First-principles data

vdW-DF-C09 gives the (100) surface of TaIrZn2 in I-4m2 (4.2 Å film) (remark: doubtful: it includes the strain energy of another functional's geometry) a surface energy per unit area of 2.6 J/m2.
PET-OMat-S (machine-learned potential) predicts that the (100) surface of RhNi in I4_1/amd, tetragonal (thickness t = 9.0 Å) has a surface energy per unit area of 2.3 J/m2.
PBEsol predicts that PdW15 in R-3m, rhombohedral (dopants far apart) (remark: doubtful) has an E_int of the pair (< 0 for attraction) of -0.079 eV.
PBEsol predicts that Zr6AlGaP in P-6, hexagonal has a calculated band gap of 0.0 eV.
PBEsol gives the (100) surface of Au3In5Sn in Imm2 (9.2 Å film) a surface energy per unit area of 0.7 J/m2.
r²SCAN predicts that neutral arsenic on the phosphorus site (As_P) in Ga4PAs2Sb in Amm2, orthorhombic (32 atoms per supercell) has a mean outward relaxation of the nearest neighbours around the defect of 0.062 Å and a maximum displacement of a host atom from its unrelaxed position of 0.065 Å.
HSE06 predicts that the (001) surface of MgYPd in Pnma, orthorhombic (thickness t = 8.6 Å) has a calculated band gap of 0.0 eV.
PBEsol predicts that MgCdZn2O4 in P-42m, tetragonal has a calculated largest gap near EF of 0.764 eV and a calculated ε(lowest unoccupied) − ε(highest occupied) of 0.764 eV.
SCAN+rVV10 gives a neutral Rh vacancy in CaRh4P3 in P4/mmm (32-atom cell, from the pure elements) (remark: doubtful: it includes the strain energy of another functional's geometry) a ΔEf of 1.9 eV.
HSE06 gives Nb4VIr5 in P4/mmm, tetragonal a N(E) within ~0.2 eV of EF of 0.703 states/eV per atom.
r²SCAN predicts that the (001) surface of Fe8Al2Si in C2/m, monoclinic (thickness t = 10.6 Å) has a N(E) within ~0.2 eV of EF of 0.686 states/eV per atom, a spin polarization around the Fermi energy of -39.15 % and a highest spin magnetic moment among all atomic sites of 2.843 Bohr magnetons.
r²SCAN gives a slab cut parallel to the (100) plane of SrScSn (thickness ≈ 7 Å, indices referred to the ordered cell, Zr substituted for the outermost Sc) a work function Φ of 3.4 eV.
r²SCAN predicts that the (10-11) surface of HfTi6Sn4 in R-3m, rhombohedral (thickness t = 9.5 Å) has a work function Φ of 3.8 eV.
mBJ gives Y substituting for Mg in chalcopyrite MgSiP2 in I-42d (1 in 10) a calculated largest gap near EF of 2.021 eV and a calculated ε(lowest unoccupied) − ε(highest occupied) of 0.000 eV. As measured, undoped MgSiP2 (chalcopyrite, I-42d) has a band gap of 2.03 eV.
PET-MAD-S 1.6 (machine-learned potential) predicts that In substituting for Al in Sr2PdZnAl6 in R-3 (1 in 24) has a substitution energy of 0.1 eV.
MS1 gives the (110) surface of NiCu2Zn3 in P4/mmm, tetragonal (thickness t = 5.6 Å) a work function Φ of 4.4 eV.
PBEsol predicts that neutral titanium on the cobalt site (Ti_Co) (next to 8 Co and 4 Ti) in TiMoCo6 in P4/mmm, tetragonal (32 atoms per supercell) has a mean outward relaxation of the nearest neighbours around the defect of 0.055 Å and a maximum displacement of a host atom from its unrelaxed position of 0.141 Å.
r2SCAN+rVV10 predicts that the (10-10) surface of Hf3Ir2RhAl3 in P-62m, hexagonal (thickness t = 12.4 Å) has a surface energy per unit area of 2.6 J/m2.
r²SCAN gives Cu substituting for Zn (site 1 of 3) in MgZn5O6 in P2 (1 in 10) an a-axis length of 4.435 Å, a b of 4.612 Å, a c-axis lattice parameter of 7.271 Å, an average distance from the dopant site to its 4 nearest neighbors of 1.978 Å and a relative change in mean atomic volume of -0.421 %.
vdW-DF3-opt2 predicts that the (110) surface of CaMgAgGa in F-43m, cubic (thickness t = 9.8 Å) (remark: doubtful) has a N(E) within ~0.2 eV of EF of 0.410 states/eV per atom.
HISS gives Hf3Zr2MnGaSb2 in Amm2, orthorhombic a cell volume per atom of 21 Å³ per atom.
r²SCAN gives Mg5Rh6Si in Cmmm an a-axis length of 4.313 Å, a b of 12.91 Å, a c-axis lattice parameter of 6.120 Å, a D_calc of 7.476 g/cm3, a mean nearest-neighbour distance of 2.577 Å and a shortest interatomic distance of 2.515 Å.
r²SCAN predicts that a substitutional vanadium impurity at the titanium site in TiCr2 in Fd-3m, cubic (1/8 substitution) has a substitution energy of 0.3 eV.
r²SCAN gives Hf2Sn in I4/mmm, tetragonal a N(E) within ~0.2 eV of EF of 0.456 states/eV per atom and an average electron speed at the Fermi level of 3.523 10⁵ m/s.